Calculated properties

* a free-standing (001) film of 6 cation layers cut from polar orthorhombic (Pca21) ZrO2, polar axis c, 1×2 cell, with 2 × (OH⁻ added on the positive face and H⁺ added on the negative face), doped with 1 Sn for Zr per 53 Å² cell, dopants in the outermost cation layer at the polarization's negative face: r²SCAN on r²SCAN+rVV10 geometries (remark: the same calculation in r2SCAN+rVV10 missed its lab check) segregation energy from the film's middle (negative if favorable) -0.225 eV per Sn